α-MnMoO4 (C2/m) was studied in a test of r2SCAN+U's magnetic order (no splitting calculated) (remark: not an altermagnet), where its HSE06 mean altermagnetic band splitting equals 0.000 eV.
CrTi2O5 (P-1) was studied in a test of r2SCAN+U's magnetic order (no splitting calculated) (remark: not an altermagnet), where its HSE06 mean altermagnetic band splitting equals 0.000 eV.
Cu2Mg(PO4)2 (P1, #1) was studied in a test of r2SCAN+U's magnetic order (no splitting calculated) (remark: not an altermagnet), where its HSE06 mean altermagnetic band splitting equals 0.000 eV.
momoiite (Mn3V2Si3O12) was studied in a test of r2SCAN+U's magnetic order (no splitting calculated) (remark: not an altermagnet), where its HSE06 mean altermagnetic band splitting equals 0.000 eV.
orthorhombic perovskite CaVO3 was studied in a test of r2SCAN's magnetic order (no splitting calculated) (remark: not an altermagnet), where its HSE06 mean altermagnetic band splitting equals 0.000 eV.
Cu6FeO8 (Fm-3m) was studied in a test of r2SCAN+U's magnetic order (no splitting calculated) (remark: not an altermagnet), where its HSE06 mean altermagnetic band splitting equals 0.000 eV.
Ruddlesden–Popper Sr3V2O7 (I4/mmm, #139) was studied in a test of r2SCAN+U's magnetic order (no splitting calculated) (remark: not an altermagnet), where its HSE06 mean altermagnetic band splitting equals 0.000 eV.
Within hybrid DFT (HSE06), YMoO3 (Pnma, #62) is found to have a HSE06 mean altermagnetic band splitting of 0.015 eV.
Ni4(PO4)3 (I-42d, #122) was studied in a test of r2SCAN+U's magnetic order (no splitting calculated) (remark: not an altermagnet), where its HSE06 mean altermagnetic band splitting equals 0.000 eV.